## corundum (Al2O3), Hf substitutional on Al complexed with a H interstitial (Hf(Al)–H(i)), charge -1, spin 1/2, about C1 symmetry, nucleus: Al with 6 O at 1.83 to 2.00 Å, 2.89 Å from the atom with the most spin
r2SCAN on HSE06 geometries results
quadrupole coupling eQVzz/h of ²⁷Al: -4.59 MHz
net spin on the atom (in its Voronoi cell): 0.006 electrons

## 2H-AlN, Ca substitutional on Al complexed with a Zr substitutional on Al (Ca(Al)–Zr(Al)), charge -1, spin 1/2, about Cs symmetry, nucleus: Al with 4 N at 1.84 to 1.90 Å, 3.21 Å from the atom with the most spin, mean of 2 alike
PBEsol on HSE06 geometries results
remark: the sign means little, as η is near 1
quadrupole coupling eQVzz/h of ²⁷Al: 2.14 MHz